Simulation summary

amorphous oxide with a metal composition of In:Ga:Zn = 3:1:1, In atom (bonded to 5 O; 2.54 Å from the defect) at an O vacancy (charge +2; the missing O was bonded to 3 In and 1 Ga; nearest metals Ga at 2.1 Å, In at 2.5 Å, In at 2.5 Å, In at 2.7 Å and In at 3.3 Å) / LAK on r²SCAN geometries (remark: such values missed their lab check, which had only other elements; a learned potential made the glass) / quadrupole coupling constant C_Q of ¹¹⁵In: -357 MHz
InGaZnO₄ quenched into the amorphous state at 270 K ps⁻¹, In atom (bonded to 6 O; to 5 O without the defect; 2.59 Å from the defect) at interstitial H (charge -1; as a hydroxyl; nearest metals Zn at 2.4 Å, Zn at 2.4 Å, In at 2.5 Å, Ga at 2.6 Å and In at 2.6 Å) / LAK on r²SCAN geometries (remark: such values missed their lab check, which had only other elements; a learned potential made the glass; metals trap two of the electrons, and in HSE06 such forms are almost never as stable as charge +1; the sign means little, as η is near 1) / quadrupole coupling constant C_Q of ¹¹⁵In: -130 MHz
amorphous oxide with a metal composition of In:Ga:Zn = 4:2:3, In atom (with a share of the trapped electrons; neighbours O at 2.13, 2.17 and 2.25 Å; nearest metal In at 2.95 Å; 1.88 Å from the defect) at an O vacancy holding one H (charge -1; as H on metal; the missing O was bonded to 3 In and 1 Zn; nearest metals In at 1.9 Å, In at 2.2 Å, In at 2.2 Å, In at 2.4 Å and Zn at 2.9 Å) / HSE06 on r²SCAN geometries (remark: such values missed their lab check, which had only other elements; a learned potential made the glass; it may ionize in a larger cell; metals trap two of the electrons, and in HSE06 such forms are almost never as stable as charge +1) / quadrupole coupling constant C_Q of ¹¹⁵In: -237 MHz / asymmetry parameter of the nuclear quadrupole interaction: 0.62
amorphous oxide with a metal composition of In:Ga:Zn = 3:1:2, In atom (bonded to 4 O and 1 H; to 5 O without the defect; 2.03 Å from the defect) at an O vacancy holding one H (charge +1; as H on metal; the missing O was bonded to 1 In, 1 Ga and 2 Zn; nearest metals Ga at 1.7 Å, In at 2.2 Å, Zn at 2.9 Å, Zn at 3.0 Å and Zn at 3.0 Å) / HSE06 on r²SCAN geometries (remark: such values missed their lab check, which had only other elements; a learned potential made the glass; includes a lasting rearrangement of the glass; the sign means little, as η is near 1) / quadrupole coupling constant C_Q of ¹¹⁵In: 294 MHz